Calculated properties

crystal  system  method  remark  initial-state energy relative to the neutral site and a free H atom [eV]  final-state energy referenced to the neutral site and a free hydrogen atom [eV]
O vacancy near the interface of SiO$_{2}$ on polar 4H-SiC surfaces  5.2 Å into the amorphous SiO2 from interface 1, the Si face, (0001), of 4H-SiC against SiO2, total charge 0, reaction: Si-Si + a free H atom → Si• + H-Si, or a bridge of H  HISS  one path at one site in one model; not checked against measurements  0.06  -2.09